DFT results

tetragonal RuAgZn2 in P4/mmm by r²SCAN -> absorption of a small sphere in water (400 to 700 nm) 15 μm²/μm³, absorption of a small sphere in water (700 to 1350 nm) 5.0 μm²/μm³